Computed values

According to the relaxation of a second structure type (r2SCAN+rVV10), chalcopyrite LiInS2 has a DFT Eg(α-NaFeO2 type) − Eg(original phase) of -0.57 eV and a volumetric change ΔV/V on adopting the α-NaFeO2 structure type of -17.5 %.

At the r2SCAN+U level, Sr3VO5 (space group P4/ncc, #130) shows an average volume per atom of 15.6 Å³/atom.

According to r2SCAN+rVV10, CoGaTaS5 (space group R3m, #160) (remark: the magnetic order is undecided) has a maximum on-site magnetic moment of 0.32 μB, a magnetic polarization J of 0.05 T, an absolute spin polarisation at the Fermi level of 65 % and an energy by which FM order is favored over the best competing order of 0.0 meV per magnetic atom.

At the r2SCAN meta-GGA level, AgPtAuO2 (space group P2/m) shows a formation energy with respect to competing phases of 46 meV atom⁻¹.

At the r2SCAN meta-GGA level, Nd2Co3Ga (space group R-3m) shows a formation energy of -0.12 eV per atom.

According to HSE06 hybrid DFT, MnTeCl6 (space group Pnn2, #34) has a theoretical energy gap of 3.09 eV.

At the r2SCAN meta-GGA level, Y2MgO4 (space group Pnma, #62) shows a theoretical energy gap of 4.68 eV.

At the r2SCAN+U level, Na3Mg2Mo3O8 (space group I213) shows a net magnetization per magnetic atom after relaxation of the spin directions of 0.00 μB.